First-principles data

crystal, space group, system, functional, remark, result
silicon(IV) selenide, "P6322, #182", -, HSE06, -, CBM effective mass 0.23 m₀
TaWMo2Se8, P-6m2, "+3% biaxial strain in the (0001) plane, other dimensions held", r²SCAN+rVV10, -, "near-Fermi-level density of states (DOS, window half-width ≈ 0.4 eV) 0.198 states/eV per atom; strain energy E_s 25.22 meV per atom; mean in-plane stress σ_∥ (positive = tensile) 6.170 GPa"
La6Co2Pd, "P-31c, #163", -, HSE06, doubtful: it includes the strain energy of another functional's geometry, configurational energy relative to the ordered P-31m structure containing 67% unlike pairs -0.787 meV per atom
Pt3SSe5, "P31m, #157", uniaxial strain ε = +0.5% along [11-20], HSE06+D3(BJ), doubtful: it relaxed to a cell whose proportions differ from the given one's by over 8%, strain energy E_s 0.243 meV per atom; uniaxial normal stress (compression negative) 0.727 GPa
Zn5CdGeO8, Immm, -, ωB97X, -, calculated bandgap 7.20 eV
CsReCl6, "R-3m, #166", pressurized to 3 GPa, r²SCAN, -, DOS spin polarization near E_F 100 %; maximum local spin moment 1.668 Bohr magnetons
RuCo8, "I4/mmm, #139", -, r²SCAN, -, ΔE_f 0.03 eV per atom
Sr2Ca2Bi2Se, I4/mmm, -, OFR2, -, onset of the high-absorption region (α ≥ 10/μm) 1.495 eV; R at 589 nm 39.84 %; index of refraction n for 589 nm light 3.942; extinction coefficient at 589 nm 1.337; index of refraction n for 193 nm light 0.928; extinction coefficient at 193 nm 1.310